DFT results

Zr4Al2CN (P-3m1), neutral Zr-on-Al antisite, 32-atom cell by PBEsol → average outward relaxation of the first-neighbor shell around the defect 0.017 Å, maximum host-atom displacement 0.088 Å
CdSb (Pbca), (010) surface, 12.4 Å film by r²SCAN → γ_surf 0.39 J/m2
Ta2NbC3 (#164), neutral V_C defect (next to 6 Ta), 24-atom cell by optB88-vdW → electronic density of states near the Fermi level (within about 0.4 eV) 0.369 states/eV per atom
vacancy-ordered double perovskite cesium hexaiodostannate by HSE06@PBE → theoretical E_gap 0.96 eV
zincblende zinc oxide, (110) surface, 4.8 Å film by MACE-MPA-0 (machine-learned potential) → γ_surf 0.98 J/m2
Sn3SiO8 (C2/m) by HSE03 → theoretical E_gap 2.90 eV
HfZrSeS3O2, 2D form by LDA (remark: doubtful) → E_vac − E_CBM 4.36 eV
B2 AlPd, Mg_Al defect, 1 in 16 by PBEsol → electronic density of states near the Fermi level (within about 0.4 eV) 0.315 states/eV per atom
Sc5InN6 (#12) by HSE06 → theoretical E_gap 1.45 eV
GaBSb2 (#160), (11-20) surface, 6.0 Å film by LDA (remark: doubtful) → electronic density of states near the Fermi level (within about 0.2 eV) 0.107 states/eV per atom
Cs5KCl6 (#12) by LDA → static dielectric constant ε0 10.0
RbK2TaO8 (I-4) by MACE-MPA-0 (machine-learned potential) → bulk modulus B0 32 GPa